DFT results

PtS2(1L)/Al2Te3(1L) stack (polar Al2Te3, α-In2Se3 prototype), 2×2 on √3×√3R30° supercell, mismatch taken by the polar layer, difference toward-PtS2 minus away-from-PtS2 dipole by optB86b-vdW (remark: not checked against measurements; rough, as the gap is nearly or fully closed; sensitive to the choice of valence shells) → total-energy change per area, ΔE_tot/A 0.34 meV Å⁻²